{"compound": "Si2GeO6", "space_group": "C2, No. 5", "system": "ε_biax = +2.4% in the (001) plane, all other strains zero", "method": "DFT-r2SCAN", "remark": "doubtful", "directional harmonic mean hole mass ⟨1/m_h*⟩⁻¹ [mₑ]": 3.251}
{"compound": "ScMn2Sb2", "space_group": "P-3m1", "method": "MACE-MPA-0 (machine-learned potential)", "volume per atom [Å³/atom]": 22.1}
{"compound": "TiO2(B)", "space_group": "C2/m, No. 12", "system": "+2.4% (001) biaxial strain", "lab value": "TiO2 (TiO2 (B), C2/m): band gap = 3.0 eV (n-type)", "method": "PBE0", "theoretical VBM–CBM gap [eV]": 5.04}
{"compound": "HfGa", "space_group": "P-6m2, No. 187", "method": "vdW-DF-cx", "density of states within about 0.2 eV of the Fermi energy [states/eV per atom]": 1.048, "Fermi velocity averaged over the Fermi surface [10⁵ m/s]": 3.971}
{"compound": "HfTi2NbO8", "space_group": "Imm2", "method": "DFT-r2SCAN", "net spin moment [μB/atom]": 0.08}
{"compound": "MgSc7", "space_group": "P-6m2, No. 187", "system": "+2.4% (0001) biaxial strain", "method": "LAK", "density of states within about 0.2 eV of the Fermi energy [states/eV per atom]": 1.726}
{"compound": "GaAl2AsSb2", "space_group": "P3m1", "system": "+1% biaxial strain in the (11-20) plane", "method": "PET-MAD-S 1.6 (machine-learned potential)", "volume per atom [Å³/atom]": 27.4}
{"compound": "HfWCSi", "space_group": "R3m, No. 160", "method": "DFT-PBEsol", "volume per atom [Å³/atom]": 14.0}